Calculated properties

| Crystal | Symmetry | Functional | Mean distance from the Y site to its 8 nearest neighbours [Å] |
|---|---|---|---|
| monoclinic ordered YTa<sub>0.5</sub>Nb<sub>0.5</sub>Se<sub>4</sub> | C2 | DFT (r2SCAN) | 2.967 |
| monoclinic Y<sub>2</sub>AgF<sub>8</sub> | C2/m | DFT (r2SCAN) | 2.282 |